First-principles data

CuGa4Al (I4/mcm) was studied in DFT-r2SCAN, where its lattice parameter a equals 6.234 Å and its c lattice constant equals 10.13 Å. Within DFT-r2SCAN, Lu substituting for Sn in alpha-Sn (Fd-3m) (6.25% Lu) is found to have a lattice parameter a of 6.626 Å, an avg. dopant–NN distance (4 neighbors) of 2.925 Å and a ΔV_atom/V_atom of 2.727 %. Within DFT-r2SCAN, Ti(Nb) (next to 8 Nb) in Nb3Ru (P4/mmm) (1-in-24 replacement) is found to have a lattice parameter a of 4.553 Å, a c lattice constant of 3.212 Å, an avg. dopant–NN distance (8 neighbors) of 2.790 Å and a ΔV_atom/V_atom of -0.327 %. Within DFT-r2SCAN, GaAl5N3P3 (P3m1) is found to have a lattice parameter a of 3.477 Å and a c lattice constant of 17.15 Å. Within DFT-PBEsol, Cl substituting for B in ScMnFeB2 (I-4m2) (10% Cl) is found to have a lattice parameter a of 3.418 Å, a c lattice constant of 9.062 Å, a mean shortest interatomic distance from the doping site of 2.209 Å and a ΔV_atom/V_atom of 3.761 %. Se(S) (site 4 of 8) in ordered Cd0.5Zn0.5S (Pm) (1-in-16 replacement) was studied in DFT-PBEsol, where its lattice parameter a equals 6.876 Å, its unit-cell parameter b equals 3.947 Å, its c lattice constant equals 13.23 Å, its avg. dopant–NN distance (4 neighbors) equals 2.551 Å and its ΔV_atom/V_atom equals 0.866 %. Within DFT-r2SCAN, ZrCuAl (P-62m) is found to have a lattice parameter a of 6.574 Å, a c lattice constant of 3.967 Å, a D_calc of 6.098 g cm⁻³, an avg. NN distance rNN of 2.602 Å and a min. internuclear distance of 2.528 Å. Fe6Co (I4/mmm) was studied in DFT-r2SCAN, where its lattice parameter a equals 2.844 Å, its c lattice constant equals 20.07 Å, its D_calc equals 8.060 g cm⁻³, its avg. NN distance rNN equals 2.460 Å and its min. internuclear distance equals 2.449 Å. Ge(Ga) (8-fold site) in SrLaGa2 (P-1) (1-in-16 replacement) was studied in DFT-r2SCAN, where its lattice parameter a equals 4.336 Å, its unit-cell parameter b equals 6.348 Å, its c lattice constant equals 9.115 Å, its avg. dopant–NN distance (2 neighbors) equals 2.657 Å and its ΔV_atom/V_atom equals -0.229 %. TlTaF6 (Fm-3m) was studied in DFT-PBEsol, where its lattice parameter a equals 9.406 Å. In(Cd) in CdZnSeTe (Pmm2) (12.5% In doping) was studied in DFT-r2SCAN, where its lattice parameter a equals 4.291 Å, its unit-cell parameter b equals 4.369 Å, its c lattice constant equals 6.183 Å, its avg. dopant–NN distance (4 neighbors) equals 2.798 Å and its ΔV_atom/V_atom equals 1.173 %. Substitutional Rb on the K site (next to 4 Bi, 1 K and 6 Na) in Bi2 K3 Na3 (P3m1, no. 156) (1 in every 12 substituted) was studied in DFT-HSE06, where its lattice parameter a equals 5.673 Å, its c lattice constant equals 10.90 Å, its avg. dopant–NN distance (11 neighbors) equals 3.737 Å and its ΔV_atom/V_atom equals 0.841 %.